According to r2SCAN, osmium incorporated on the carbon sublattice (OsC) in tantalum carbide (TaC) in No. 225 has a Bader charge of Os of -1.52 e, a magnetic moment of Os of 0 μB, a relaxation volume of 15.3 Å³ and a shortest Os-Ta distance of 2.43 Å.